Calculated properties

Task: estimate the PBEsol+SOC result for the (100) facet of Co2Pt (space group Pnma, #62) (d_slab = 5.1 Å).
Answer: total magnetic moment per atom 1.37 μB/atom

Q: What does r²SCAN give for the (010) facet of La2ZnRhO6 (space group P2_1/c, #14) (d_slab = 8.5 Å)?
A: The total magnetic moment per atom is 0.10 μB/atom.